DFT results

CuIr2Sn2 in C2/m; DFT-r2SCAN; mean atomic volume: 17.7 A^3/atom
Cs$_{2}$AuI in Cmcm, no. 63; DFT-HSE06 (remark: doubtful: it relaxed to a cell whose proportions differ from the given one's by over 8%); mean atomic volume: 52.6 A^3/atom
SnGe$_{7}$C$_{4}$ in P3m1, no. 156; DFT-PBEsol; mean atomic volume: 15.8 A^3/atom
Cd2Hg2SeTe3 in P3m1; DFT-HSE06; mean atomic volume: 33.9 A^3/atom